Simulation summary

| Compound | Space group | Functional | Formation energy [eV/atom] |
|---|---|---|---|
| Au2Zn | I4/mmm | DFT-r2SCAN | -0.17 |